formula; symmetry; case; theory; remark; ²⁷Al Fermi contact coupling A_iso [MHz]; ²⁷Al anisotropic hyperfine constant b (A∥ = a + 2b) [MHz]
wurtzite AlN; P63mc; Ge on Al's site next to a vacancy of N, charge -1, spin 1/2, about Cs symmetry, nucleus: Al with 3 N at 1.92 to 1.96 Å, 2.77 Å from the atom with the most spin, mean of 2 alike; PBEsol on HSE06 geometries; "this charge is never the stable one; the isotropic part lacks core polarization"; 295; 16.0
α-alumina; R-3c; substitutional Ca impurity at the Al site next to a substitutional Ca impurity at the Al site (Ca_Al–Ca_Al), charge -1, spin 1/2, about C1 symmetry, nucleus: Al with 6 O at 1.82 to 1.97 Å, 1.92 Å from the atom with the most spin; DD-PBE0 on HSE06 geometries; the isotropic part lacks core polarization; -19.7; 0.55